Calculated properties

crystal & symmetry & system & theory & remark & workfunction [eV] \\
\hline
USi(0 1 0) & Pnma, #62 & 5.2 Å film & PBEsol+SOC & - & 3.8 \\
Zr4CoPt(1 0 1) & P4/mcc, #124 & 4.1 Å film & PBEsol & - & 3.6 \\
BaYBi(1 0 0) & I4/mmm, #139 & 7.3 Å film & LDA & - & 2.1 \\
Ti2Pd3(0 1 0) & Cmcm, #63 & 9.4 Å film & optPBE-vdW & - & 4.6 \\
Ru2CoAl3(1 0 1) & P4/mmm, #123 & 13.9 Å film & HSE06 & doubtful: the cells may be in different spin or electronic states, so their differences needn't come from the stated change & 4.1 \\
MoRu6 & - & slab cut parallel to the (001) plane, about 12 Å thick ({210} on the underlying cubic axes), with Co for the outermost Ru & r²SCAN & doubtful & 4.3 \\
Ba5Ga(1 1 0) & P4/mmm, #123 & 11.7 Å film & r2SCAN+SOC & - & 2.3 \\
Cu5Al & P-62m & (10-10) surface, 7.6 Å film & vdW-DF3-opt2 & - & 4.8 \\
Zr2Pd2AlSb(1 1 0) & I-42d, #122 & 6.6 Å film & WC & - & 3.9 \\
YSc2Pd3(1 0 1) & P4/mmm, #123 & 9.4 Å film & vdW-DF3-opt2 & - & 3.7 \\
RuIrCu(1 0 1) & P4/nmm, #129 & 10.4 Å film & r2SCAN+D3(BJ)-ATM & - & 4.7 \\
Cr5Al(0 1 0) & Cmmm, #65 & 12.1 Å film & PBEsol & doubtful & 4.9 \\